Simulation summary

Task: estimate the r2SCAN on r2SCAN+rVV10 geometries result for free-standing TiO₂ in the rutile structure (P42/mnm, (100) slab, thickness = 6 cation layers) (2×2 cell, with 3 × (O replaced by 2 F) on each face per 54 Å² cell) (remark: not checked against measurements; these methods wrongly put other TiO2 phases below rutile).
Answer: energy relative to the bulk rutile (P42/mnm) phase and free HF and H2O at 0 K -128.1 meV per cation